Calculated properties

monoclinic C$_{14}$H$_{14}$Cl$_{2}$CuN$_{2}$O (P2$_{1}$, No. 4) | r²SCAN+rVV10 | m$_{e}$* 17.00 m_0